Calculated properties

| compound | symmetry | system | method | result |
|---|---|---|---|---|
| ordered LiTa₀.₅Nb₀.₅O₃ | R3 | (0001) biaxial strain, ε∥ = +2%, ε⊥ = 0 | SevenNet-l3i5+D3(BJ) (machine-learned potential) | strain energy 6.725 meV atom⁻¹; mean in-plane stress σ∥ (positive = tensile) 4.832 GPa |
| CaSO₄ (anhydrous calcium sulfate) | F4̄3m | under uniaxial strain of +1% in the [111] direction | RPBE | strain energy 0.277 meV atom⁻¹; uniaxial tensile stress (negative in compression) 0.266 GPa |